OFR2 predicts that Hf₃NbCN₃ (space group Pm3̄m) has an average DOS within approximately ±0.2 eV of the Fermi level of 0.332 states/eV per atom.

LDA predicts that CaMgSi₂Al (space group I4̄m2) (on the lattice of CaMgGa2Al) has an average DOS within approximately ±0.2 eV of the Fermi level of 0.376 states/eV per atom.